DFT results

compound & symmetry & system & theory & calculated bandgap [eV] \\
\hline
L21 Co2MnSb & - & external pressure of 3 GPa & r²SCAN+rVV10 & 0.0 \\
L1₂-ordered Pt3Ag & - & - & LAK & 0.0 \\
tetragonal BaMn2Bi2 & #139 & external pressure of 2 GPa & DFT-HSE06 & 0.6 \\
monoclinic Rb2GeSeTe & #11 & lattice fixed to that of K2GeSeTe & DFT-HSE06 & 1.4 \\